DFT results

Crystal	System	Functional	Remark	ΔE_seg from a substitutional site in bulk RhAl (negative = attractive) [eV]
substitutional Co on Rh sites at the RhAl(110)/O-terminated α-quartz SiO₂(0001) coincidence interface	substituting on the most compressed Rh site, one solute atom per 1.25 nm², matched at 10:6 surface cells, rotated by 0°, SiO2 strained by 0.9% and -1.1%	r2SCAN	not checked against measurements; an idealized interface, with no sites tried inside the SiO2; the partner has distorted	0.12
Mg substituting for Al at the Σ5 (310)[001] symmetric tilt grain boundary in CsCl-type RhAl	substituting for Al 1.3 Å from the boundary plane, one solute atom per 0.84 nm²	r2SCAN	not checked against measurements	0.14